Calculated properties

| Compound | Case | Theory | Remark | Quadrupole coupling C_Q of ¹⁷O [MHz] | Field-gradient asymmetry η |
|---|---|---|---|---|---|
| amorphous InGaZnO4 of low density (5.53 g/cm³) | O atom (bonded to 3 In; 2.77 Å from the defect) at an O vacancy holding two H (charge +2; as one H on metal and a hydroxyl; the missing O was bonded to 1 In, 1 Ga and 1 Zn; nearest metals Zn at 1.9 Å, In at 2.1 Å, Ga at 2.7 Å, Zn at 3.4 Å and Zn at 3.4 Å) | DFT-r2SCAN | such values missed their lab check; a learned potential made the glass | 4.38 | 0.52 |